{"formula": "TiW5", "sg": "Cmmm", "case": "(110) surface, ending in Ti over W and, on the other side, ending in W over W, W, W and W", "xc": "r2SCAN", "mean surface energy [J/m²]": 3.56, "mean tensile surface stress averaged over directions [N/m]": 2.9}
{"formula": "C40 CrSi2 (10-10)", "sg": "P6222", "case": "terminated by 2 Si over Si, from the bulk band edges", "xc": "HSE06", "electron affinity [eV]": 3.32}